YOI (R-3m, rhombohedral)
functional: rev-vdW-DF2
computed smallest direct gap: 2.303 eV

TmCd3 (Pm-3m, cubic)
functional: PBEsol+U
remark: without LO-TO splitting
highest zone-center phonon frequency: 120 cm⁻¹